At the r²SCAN level, Ba3F8 (space group No. 8) shows an E_f of -3.36 eV per atom.